Computed values

- tetragonal YAgCr2O8 (I-4): r²SCAN+U G-modulus 40 GPa, modulus of elasticity in tension 107 GPa
- cubic calcium selenide (F-43m): DFT (r2SCAN) G-modulus 6 GPa, modulus of elasticity in tension 17 GPa
- monoclinic Na5BiO5 (C2/m): DFT (r2SCAN) G-modulus 43 GPa, modulus of elasticity in tension 106 GPa
- triclinic KLi3PbO4 (P-1): DFT (r2SCAN) G-modulus 37 GPa, modulus of elasticity in tension 93 GPa
- LiAu3 (Pm-3m): DFT (r2SCAN) G-modulus 24 GPa, modulus of elasticity in tension 66 GPa
- monoclinic neodymium niobate (C2/c): DFT (r2SCAN) G-modulus 49 GPa, modulus of elasticity in tension 130 GPa
- tetragonal AgCuZnSnTe4 (I-4): DFT (r2SCAN) G-modulus 20 GPa, modulus of elasticity in tension 52 GPa
- orthorhombic Zr5Ge2Sb2 (Cmcm): r²SCAN+rVV10 G-modulus 81 GPa, modulus of elasticity in tension 200 GPa
- monoclinic Cs2SiS3 (C2/m): r²SCAN+rVV10 G-modulus 8 GPa, modulus of elasticity in tension 22 GPa
- orthorhombic KLiSn (Cmcm): DFT (r2SCAN) G-modulus 5 GPa, modulus of elasticity in tension 12 GPa
- Cd5Te4S (Imm2): r²SCAN+rVV10 G-modulus 14 GPa, modulus of elasticity in tension 38 GPa
- monoclinic Ta2Te3 (C2/m): r²SCAN+D4 G-modulus 24 GPa, modulus of elasticity in tension 60 GPa
- orthorhombic HfPt4Zn3 (Pmma): DFT (r2SCAN) G-modulus 67 GPa, modulus of elasticity in tension 180 GPa
- hexagonal V3GeC2 (P63/mmc): DFT (r2SCAN) G-modulus 122 GPa, modulus of elasticity in tension 304 GPa
- tetragonal Pd2AgAl (P4/mmm): DFT (r2SCAN) G-modulus 52 GPa, modulus of elasticity in tension 139 GPa
- CuSb (P63/mmc): r²SCAN+rVV10 G-modulus 27 GPa, modulus of elasticity in tension 75 GPa
- Sr3Ac2Ge4 (P21/c): DFT (r2SCAN) G-modulus 32 GPa, modulus of elasticity in tension 77 GPa
- monoclinic calcium pyrotantalate (C2/m): DFT (r2SCAN) G-modulus 32 GPa, modulus of elasticity in tension 87 GPa
- cubic CaCu2In (Fm-3m): DFT (r2SCAN) G-modulus 20 GPa, modulus of elasticity in tension 54 GPa
- trigonal Ni6H (P-3m1): DFT (r2SCAN) G-modulus 93 GPa, modulus of elasticity in tension 243 GPa
- orthorhombic V2WCr (Immm): DFT (PBEsol) G-modulus 70 GPa, modulus of elasticity in tension 192 GPa
- tetragonal YZnAsO (P4/nmm): DFT (r2SCAN) G-modulus 39 GPa, modulus of elasticity in tension 101 GPa
- cubic Cu2HfIn (Fm-3m): DFT (r2SCAN) G-modulus 57 GPa, modulus of elasticity in tension 149 GPa
- TbCrGeO5 (Pbam): r²SCAN+U G-modulus 95 GPa, modulus of elasticity in tension 244 GPa